First-principles data

| Formula | System | Method | Remark | Result |
|---|---|---|---|---|
| T-phase (P42/nmc) Hf0.5Zr0.5O2 (112) film with 12 layers of metal ions and vacuum on both sides | indexed on a 3.6 × 3.6 × 5.2 Å cell, Hf and Zr in alternate planes, bare | one-shot HSE06 on r2SCAN+rVV10 orbitals and geometries | not checked against measurements; it may have no barrier to the lower form; only metastable; the k-mesh can miss a band edge | electron affinity (from the bulk band edge, mean of both faces) 1.93 eV |
| an isolated pair of neutral Ru and Sn atoms | lowest electronic state found, head-on collision, by centre-of-mass energy | scalar-relativistic MP2 | not checked against measurements | distance of closest approach (at 30 eV) 1.475 Å; distance of closest approach (at 100 eV) 1.206 Å |
| zircon-type hafnium silicate | germanium replacing hafnium, in its lowest form at each charge | HSE06 | the supercell may bias an open shell's anisotropy; not checked against measurements | change in formation energy at a hydrostatic volume change of -1.5% (charge +1, Fermi level at the valence band top) -167 meV; change in formation energy at a hydrostatic volume change of +1.5% (charge +1, Fermi level at the valence band top) 149 meV; change in formation energy at -2% biaxial strain in the (001) plane (charge +1, Fermi level at the valence band top) -659 meV; change in formation energy at +2% biaxial strain in the (001) plane (charge +1, Fermi level at the valence band top) 531 meV; change in formation energy at -1% strain under uniaxial stress along [100] in the most favourable orientation (charge +1, Fermi level at the valence band top) -173 meV; change in formation energy at +1% strain under uniaxial stress along [100] in the most favourable orientation (charge +1, Fermi level at the valence band top) 113 meV |
| gaseous AsH(vinyl) | name: hydrido(vinyl)arsenic | ωB97M-V//ωB97X-D3(BJ) | - | As 4p share of the orbital emptied by vertical ionization 79 %; C 2p share of the orbital emptied by vertical ionization 20 %; root-mean-square radius of the orbital emptied by vertical ionization 1.8 Å |
| decomposition of adsorbed CH3C(CH2)(CH3)N to adsorbed CH3C(CH)(CH3)N and adsorbed H on the silicon-terminated (10-11) face of hexagonal MoSi2 | - | RPBE//rev-vdW-DF2 | - | activation barrier from the adsorbed reactant 1.25 eV |
| bare Pnma-NiSi(010) (shortest cell edge along b) | surface Si atom (bonded to 4 Ni and Si, and to Cl and Zr of the adsorbate; level with the adsorbate-free surface's top heavy atom) beside intact adsorbed ZrCl4, coverage 0.89 per nm² | r2SCAN ΔSCF on r2SCAN+rVV10 geometries | its lab check passed, but had no case like this; the thin slab distorts; the surface is metastable, as it has a lower form; a bond of the surface opens | core-level Si 2p3/2 binding energy (from the Fermi level, calibrated to one measured line) 99.93 eV; core-level Si 2p3/2 binding-energy shift (relative to the substrate's own line) 0.36 eV; initial-state part of the Si 2p3/2 shift (relative to the substrate's own line) 0.23 eV; final-state (screening) part of the Si 2p3/2 shift (relative to the substrate's own line) 0.13 eV |
| bare Mo(110) | surface Mo atom (bonded to 10 Mo, and to C of the adsorbate; 0.1 Å above the adsorbate-free surface's top heavy atom) beside intact adsorbed MeCHO, coverage 0.89 per nm² | r2SCAN ΔSCF on r2SCAN+rVV10 geometries | - | core-level Mo 3d5/2 binding energy (from the Fermi level, calibrated to one measured line) 227.78 eV; core-level Mo 3d5/2 binding-energy shift (relative to the substrate's own line) -0.12 eV; initial-state part of the Mo 3d5/2 shift (relative to the substrate's own line) -0.01 eV; final-state (screening) part of the Mo 3d5/2 shift (relative to the substrate's own line) -0.11 eV |
| an O vacancy near the interface of amorphous Al2O3 on amorphous SiO2 | 1.7 Å into the amorphous SiO2 from interface 1, at a site bonded to 2 Si | TASK | one site in one model; not converged with the cell's size; the same calculation in HSE06 missed its lab check | transition level above valence band of amorphous Al2O3 (+2/0) 2.07 eV |
| CH2NCCH(ads) on Ru(10-11) | - | RPBE//rev-vdW-DF2 | the same calculation in rev-vdW-DF2 missed its lab check on binding energies | harmonic free energy of adsorption at 10 Pa (200 °C) -1.76 eV; harmonic free energy of adsorption at 10 Pa (300 °C) -1.46 eV; harmonic free energy of adsorption at 10 Pa (400 °C) -1.15 eV |
| W on Ga's site with added H near the interface of amorphous SiO2 on amorphous InGaZnO4 (model 2) | 2.5 Å into the amorphous InGaZnO4 from interface 1 | HSE06 | one site in one model | net spin moment (charge state 0) 0.00 μB |
| gas-phase dissociation Zr(MeCp)2Me(OMe) → Zr(MeCp)2Me + OCH3 | - | B2GP-PLYP-D3(BJ)//ωB97X-D3(BJ) | not checked against measurements | bond dissociation energy at 0 K 4.46 eV |
| amorphous InGaZnO4 | O atom (neighbours Ga at 1.83 Å (which has 4 O), Zn at 1.91 Å (3 O), In at 2.03 Å (3 O); 2.98 Å from the defect) at an O vacancy holding one H (charge 0; as H on metal; the missing O was bonded to 3 In and 1 Zn; nearest metals In at 2.1 Å, Zn at 2.3 Å, In at 2.5 Å, In at 2.8 Å and Ga at 3.0 Å) | HSE06 on r2SCAN geometries | not checked against measurements; a learned potential made the glass; this form is never the stable one in HSE06 | isotropic ¹⁷O hyperfine coupling -39.3 MHz; principal ¹⁷O hyperfine value (smallest in size) -26.9 MHz; principal ¹⁷O hyperfine value (middle in size) -27.0 MHz; principal ¹⁷O hyperfine value (largest in size) -64.0 MHz |
| a free-standing (010) film of 6 cation layers cut from antipolar orthorhombic (Pbca) ZrO2 | indexed on a 10.1 × 5.3 × 5.1 Å cell, with 2 × (O replaced by NH) on each face per 51 Å² cell | one-shot HSE06 on r2SCAN+rVV10 orbitals and geometries | this method missed its lab check; sensitive to the arrangement of H; the k-mesh can miss a band edge | ionisation energy (from the bulk band edge, mean of both faces) 8.20 eV |
| anatase cell of 16 TiO2 units with 1 Sc and 1 V occupying Ti positions | lowest arrangement found, stress-free, space group P1, the ideal anatase cell's axes a ≤ b, single domain at 0 K and fixed strain | PBEsol | the same calculation in r2SCAN+rVV10 missed its lab check; the cell is polar, so this may be a frozen ferroelectric's response | lowest principal static permittivity 29.4; middle principal static permittivity 57.9; highest principal static permittivity 69.2 |
| gaseous SnFBr | name: bromofluorotin | ωB97M-V//ωB97X-D3(BJ) | - | change in the cation's energy on relaxing from the neutral's geometry -0.16 eV; change in the anion's energy on relaxing from the neutral's geometry -0.19 eV |
| amorphous indium zinc oxide with an atomic In:Zn ratio of 2:1 | O atom (bonded to 3 In and 1 Zn; 3.46 Å from the defect) at interstitial H (charge +1; as a hydroxyl; nearest metals In at 2.4 Å, In at 2.7 Å, In at 2.8 Å, In at 2.9 Å and In at 3.3 Å) | r2SCAN | such values missed their lab check; a learned potential made the glass | quadrupole coupling C_Q of ¹⁷O -1.61 MHz; field-gradient asymmetry η 0.46 |